According to DFT-r2SCAN, Pt$_{5}$AgSi (No. 123) has a ħω_p (r²SCAN) of 6.05 eV, a r2SCAN square-wire resistivity ρ (w = 8 nm, T = 300 K) of 24.3 micro-ohm cm, a phonon-limited resistivity at 77 K from the Ziman formula (r2SCAN) of 2.65 micro-ohm cm, a temperature coefficient of resistivity (TCR) due to electron-phonon scattering at room temperature, calculated with r2SCAN of 0.349 % per K, a Drude relaxation time at room temperature (r2SCAN) of 10.1 fs and an electrical resistivity anisotropy ratio (max/min) of 1.21. According to DFT-r2SCAN, CaNiAsH2 (P63/mmc) has a ħω_p (r²SCAN) of 4.76 eV, a r2SCAN square-wire resistivity ρ (w = 8 nm, T = 300 K) of 24.7 micro-ohm cm, a phonon-limited resistivity at 77 K from the Ziman formula (r2SCAN) of 2.10 micro-ohm cm, a temperature coefficient of the phonon-limited resistivity at room temperature of 0.40 % per K, a Drude relaxation time at room temperature (r2SCAN) of 15.3 fs and a resistivity anisotropy ρ$_{max}$/ρ$_{min}$ (r2SCAN) of 1.12. At the DFT-r2SCAN level, CaNi$_{2}$Si (No. 194) shows a ħω_p (r²SCAN) of 5.60 eV, a r2SCAN square-wire resistivity ρ (w = 8 nm, T = 300 K) of 15.0 micro-ohm cm, a phonon-limited resistivity at 77 K from the Ziman formula (r2SCAN) of 1.57 micro-ohm cm, a temperature coefficient of the phonon-limited resistivity at room temperature of 0.37 % per K, a Drude relaxation time at room temperature (r2SCAN) of 13.3 fs and a resistivity anisotropy ρ$_{max}$/ρ$_{min}$ (r2SCAN) of 5.92. According to DFT-r2SCAN, Pd$_{4}$Cu$_{3}$In (No. 139) has a ħω_p (r²SCAN) of 5.58 eV, a r2SCAN square-wire resistivity ρ (w = 8 nm, T = 300 K) of 20.1 micro-ohm cm, a phonon-limited resistivity at 77 K from the Ziman formula (r2SCAN) of 0.74 micro-ohm cm, a temperature coefficient of resistivity (TCR) due to electron-phonon scattering at room temperature, calculated with r2SCAN of 0.351 % per K, an electron momentum relaxation time at room temperature (Drude model) of 40.0 fs and a resistivity anisotropy ρ$_{max}$/ρ$_{min}$ (r2SCAN) of 1.1.